Within optB88-vdW, trigonal NiMnAs2 (P-3m1, no. 164) (remark: not the ground state) is found to have a net moment of 0.59 μB per atom.

Within PBE, cubic Pt (Fm-3m, no. 225) is found to have a bulk modulus of 245 GPa. As measured, Pt (Fm-3m) has a bulk modulus of 279 GPa.

Within MACE-MPA-0 (machine-learned potential), orthorhombic SnZrSe4 (Imma, no. 74) is found to have a shear modulus (Hill average) of 14.20 GPa and a Young's modulus (Hill average) of 35.92 GPa.

Within HSE06@PBE, K3P (P63/mmc) is found to have a calculated band gap of 0.82 eV.

Within LDA, orthorhombic ScBSb2 (Amm2, no. 38) is found to have a density of states within about 0.4 eV of the Fermi level of 0.505 states/eV per atom.

h-BN (P63/mmc) (+3% biaxial strain in the (0001) plane, other dimensions held) was studied in non-SCC DFTB+LJ (tight binding), where its mean electron mass equals 0.63 electron masses.

Within PBEsol, monoclinic Fe2CdSr3O6 (C2/m, no. 12) (under biaxial strain of +1.6% in the (100) plane) is found to have a net moment of 0.56 μB per atom.

Within LDA, NiAgCu2 (I-4m2) is found to have a volume of 12.0 Å³ per atom.

tetragonal MnTe (I-4m2, no. 119) (at 1.5 gigapascals) was studied in PBEsol, where its net moment equals 0.00 μB per atom.

pyrochlore Ti2La2O7 (Fd-3m, no. 227) was studied in HSE06, where its calculated band gap equals 4.36 eV. Measurements on Ti2La2O7 (monoclinic perovskite, P21) find a band gap of 3.8 eV.

Within PET-OMAD-S (machine-learned potential), monoclinic Sn5Si7 (Cm, no. 8) (under biaxial strain of +1% in the (001) plane) is found to have a volume of 25.8 Å³ per atom.

rock salt SrTe (Fm-3m, no. 225) (under biaxial strain of -0.8% in the (001) plane) was studied in LDA, where its lowest optical phonon at the zone centre (negative if imaginary) equals 122.2 cm⁻¹.